Task: estimate the r2SCAN meta-GGA result for Mg6IrV11O36 in Cm (remark: the magnetic order is undecided).
Answer: net spin moment 0.04 μB/atom